Calculated properties

- the reaction cyclo[CH2CH2CH2CH2CH2CH]* → cyclo[CH2CH2CH2CH2CHCH]* + H* on Si-terminated Mo3Si(110): harmonic transition-state theory on optB88-vdW//rev-vdW-DF2 (remark: the same calculation in rev-vdW-DF2 missed its lab check on barriers) log10(k1/s⁻¹), forward step, T = 200 °C 1.3, log10(k1/s⁻¹), forward step, T = 300 °C 3.4, log10(k1/s⁻¹), forward step, T = 400 °C 4.9, log10(k_rev/s⁻¹) at 300 °C, per site at unit coverages 9.8